Simulation summary

BeMg3S4 [I-42m] by GGA-PBEsol → ε_s 7.2
NaHS [No. 11] by r²SCAN → ε_s 7.3
Mg2SnGe2O8 [No. 12] by r²SCAN → ε_s 10.2
K2HSeI [No. 11] by GGA-PBEsol → ε_s 6.0